CsTiCl3 (P-6m2)
functional: PBE
ρ: 3.30 g/cm3
energy above the lowest-energy combination of other phases: 17 meV atom⁻¹
cohesive energy: 3.81 eV atom⁻¹

orthorhombic NiRaNaGe (Cmcm, orthorhombic)
functional: r²SCAN
average 700–1350 nm optical absorption per particle volume for a small spherical nanoparticle in water: 10.0 μm² per μm³
average 400–700 nm optical absorption per particle volume for a small spherical nanoparticle in water: 43.0 μm² per μm³